Simulation summary

Formula, Symmetry, System, Functional, Calculated widest band gap in the vicinity of the Fermi level [eV], Calculated electronic gap between occupied and empty levels [eV]
Li3ClI2, Imm2, "neutral Cl vacancy, 30-atom cell", GW (G0W0 from r2SCAN), 2.818, 2.457